First-principles data

Crystal	Space group	Case	Method	Remark	Result
clean RuAl(110) slab	-	C atom (in C11H22HfN3; bonded to H and 2 C, and to Ru of the surface; one of 2 alike) of reacted HfCp(NMe2)3 (split into C11H22HfN3 (on Al and Ru) and H (on Ru)), areal coverage of 1.00 per square nanometer	PBEsol ΔSCF on r²SCAN+rVV10 geometries	not checked against measurements; other products may be lower	core-level C 1s binding-energy shift (relative to C bonded to H, 2 C and Hf in gaseous HfCp(NMe2)3, after adding the adsorbate-free surface's work function) -1.11 eV
amorphous SiO₂ bearing 4.1 OH groups per square nanometer	-	C atom (in C2H8NSi; bonded to 3 H and N; one of 2 alike) of the adsorbed product of the step O-SiH(NMe2)2* → O-SiH2(NMe2)* + MeN=CH2 (earlier: SiH(NMe2)3 binds at O-H and loses NMe2 as HNMe2), areal coverage of 0.69 per square nanometer	PBEsol ΔSCF on r²SCAN+rVV10 geometries	not checked against measurements; one small patch, and a learned potential made the glass; the surface is metastable, as it has a lower form; the product may have lower forms	C 1s core-level shift (CLS) referenced to C with 3 H and one N as bonded neighbors in the free tris(dimethylamino)silane (3DMAS) molecule 0.24 eV
alpha-Al₂O₃	R3̄c	carbon atom occupying an oxygen lattice site adjacent to a nitrogen atom occupying an oxygen lattice site, charge +3, atom: C with 1 N at 1.29 Å, 1 O at 1.47 Å and 2 Al at 2.18 to 2.22 Å, part of the defect	r²SCAN ΔSCF	such values missed their lab check; less sure, as charge may have moved towards the hole	C 1s core-level binding energy shift relative to substitutional C on the Al site in charge state +1 -2.94 eV; final-state contribution to the C 1s core-level shift relative to C on the Al site in charge state +1 -0.69 eV
(0001) face of ruthenium with 25% of its hcp hollows filled by oxygen in a 2×2 superstructure	-	C atom (bonded to H and 2 C, and to Ru of the surface; one of 6 alike) of intact adsorbed benzene, areal coverage of 0.99 per square nanometer	PBEsol ΔSCF on r²SCAN+rVV10 geometries	not checked against measurements	core-level C 1s binding-energy shift (relative to C bonded to H and 2 C in gaseous C6H6, after adding the adsorbate-free surface's work function) -0.86 eV
OH-terminated m-HfO₂(1̄11) (terminal OH: 2.3 nm⁻², bridging OH: 2.3 nm⁻²)	-	C atom (bonded to 2 H and 2 C) of intact adsorbed Si(nPr)(OMe)3, areal coverage of 0.76 per square nanometer	r²SCAN ΔSCF on r²SCAN+rVV10 geometries	not checked against measurements	core-level C 1s binding-energy shift (relative to C bonded to 2 H and 2 C in gaseous Si(nPr)(OMe)3) -1.24 eV; initial-state part of the C 1s shift (relative to C bonded to 2 H and 2 C in gaseous Si(nPr)(OMe)3) -0.11 eV; final-state (screening) part of the C 1s shift (relative to C bonded to 2 H and 2 C in gaseous Si(nPr)(OMe)3) -1.13 eV
(0001) surface of β-Si₃N₄ with NH₂ and NH coverages of 6.0 and 6.0 nm⁻²	-	C atom (bonded to H, 2 C and Mg; one of 7 alike) of intact adsorbed MgCp2, areal coverage of 0.67 per square nanometer	r²SCAN ΔSCF on r²SCAN+rVV10 geometries	not checked against measurements; partly dissociated, with a bond stretched by over 18%	C 1s CLS (zero at C attached to H, 2 C and Mg in gas-phase Mg(Cp)2) -1.97 eV; initial-state part of the C 1s shift (relative to C bonded to H, 2 C and Mg in gaseous MgCp2) -1.09 eV; final-state (screening) part of the C 1s shift (relative to C bonded to H, 2 C and Mg in gaseous MgCp2) -0.88 eV
clean AlN(101̄0) slab	-	C atom (bonded to 3 H and Al, and to Al of the surface) of intact adsorbed AlMe3, areal coverage of 1.08 per square nanometer	PBEsol ΔSCF on r²SCAN+rVV10 geometries	not checked against measurements; at best metastable, as a reacted form is lower	shift in C 1s binding energy from that of C bonded to 3 H and Al in gaseous trimethylaluminum (TMA) -0.65 eV
4H-SiC with SiO₂ films on its polar faces (model 3)	-	C atom (bonded to 4 Si at 1.83 to 2.06 Å; 1.8 Å from the defect's centre; 1.1 Å into the 4H-SiC from the interface at the Si face (0001) of 4H-SiC) at a Si dangling bond (backed by three C) (charge +1; 1.0 Å into the 4H-SiC from the interface at the Si face (0001) of 4H-SiC) in a stack	r²SCAN ΔSCF on HSE06 geometries	atoms' shifts narrowly missed their lab check; one small model of the interface	ΔEB(C 1s) relative to the same atom in the defect-free system 0.97 eV